{"formula": "Al₂Ga₃N₂Sb₃", "sg": "Cm", "xc": "HSE06 hybrid DFT", "calculated band gap [eV]": 0.0}
{"formula": "Bi2Sb2Se3Te3", "case": "neutral Bi-on-Te antisite (3-fold site) in a sheet, 20-atom cell", "xc": "HISS", "remark": "doubtful", "ionization potential [eV]": 5.3}
{"formula": "RhRu₅Ta₆", "sg": "C2/m", "xc": "r2SCAN meta-GGA", "lattice constant a [Å]": 14.34, "lattice constant b [Å]": 4.313, "lattice constant c [Å]": 6.994, "density [g/cm³]": 14.89, "mean distance to the nearest neighbour [Å]": 2.656, "β of the conventional cell [°]": 119.2}
{"formula": "TiHf₃S₅Se₃", "sg": "Cm", "case": "atomically thin sheet, number of layers: 2", "xc": "DFT-LDA", "electron affinity [eV]": 5.7}
{"formula": "Pt₂CoFe₉", "sg": "P4/mmm", "case": "aluminum replacing iron (site 1 of 4), 1 in every 18 substituted", "xc": "DFT (PBEsol)", "lattice constant a [Å]": 4.013, "lattice constant c [Å]": 8.989, "mean distance from the doped site to its 14 nearest neighbours [Å]": 2.663, "change in volume per atom [%]": 0.179}
{"formula": "HfPdSi", "sg": "Pnma", "case": "neutral Hf vacancy, 24-atom cell, from the pure elements", "xc": "DFT (PBEsol)", "formation energy [eV]": 4.1}
{"formula": "PtCuSb", "sg": "F4̄3m", "case": "(110) surface plane, d_slab = 8.6 Å", "xc": "HSEsol", "calculated band gap [eV]": 0.0}
{"formula": "MoGe₂O₆", "sg": "C2/c", "case": "(001) surface plane, d_slab = 5.3 Å", "xc": "HSE06 hybrid DFT", "remark": "doubtful: this k-mesh is coarse for a metal", "ionization potential [eV]": 7.1}
{"formula": "Sn₂In₂AuSb", "sg": "R3̄m", "xc": "r2SCAN+SOC", "calculated band gap [eV]": 0.0}
{"formula": "ZrCo₂Si₂", "sg": "I4/mmm", "case": "gallium replacing zirconium, 1 in every 5 substituted", "xc": "TM", "remark": "doubtful: it includes the strain energy of another functional's geometry", "substitution energy [eV]": 4.3}
{"formula": "PtRh₈", "case": "slab model of the (110) surface, ≈11-Å-thick layer, film plane {100} in the underlying cubic frame", "xc": "EV93", "work function [eV]": 4.5}
{"formula": "InGaB2P4", "sg": "Amm2", "case": "neutral P-on-Ga antisite, 32-atom cell, from the pure elements", "xc": "OFR2", "remark": "doubtful: it includes the strain energy of another functional's geometry", "formation energy [eV]": 2.4}